Simulation summary

formula & case & functional & remark & result \\
\hline
T-phase (P42/nmc) ZrO$_2$ (112) film with 8 layers of metal ions and vacuum on both sides & indexed on a 3.6 × 3.6 × 5.2 Å cell, at +3% biaxial strain, bare & r2SCAN+rVV10 & not checked against measurements; it may have no barrier to the lower form; only metastable & ⟨d$_{bond}$⟩ in cation layer 1 from the surface (both faces averaged) 2.045 Å; ⟨d$_{bond}$⟩ in cation layer 2 from the surface (both faces averaged) 2.139 Å; ⟨d$_{bond}$⟩ in cation layer 3 from the surface (both faces averaged) 2.143 Å; ⟨d$_{bond}$⟩ in cation layer 4 from the surface (both faces averaged) 2.178 Å \\
free-standing (101) slab of polar orthorhombic (Pca21) HfO$_2$ with 8 cation layers & polar axis c, with 2 × (OH⁻ added on the positive face and H⁺ added on the negative face) per 36 Å² cell & r2SCAN+rVV10 & not checked against measurements & average nearest-neighbour bond length in cation plane 1 starting from the polarisation's positive face 2.071 Å; average nearest-neighbour bond length in cation plane 2 starting from the polarisation's positive face 2.118 Å; average nearest-neighbour bond length in cation plane 3 starting from the polarisation's positive face 2.154 Å; average nearest-neighbour bond length in cation plane 4 starting from the polarisation's positive face 2.146 Å; average nearest-neighbour bond length in cation plane 5 starting from the polarisation's positive face 2.146 Å; average nearest-neighbour bond length in cation plane 6 starting from the polarisation's positive face 2.154 Å \\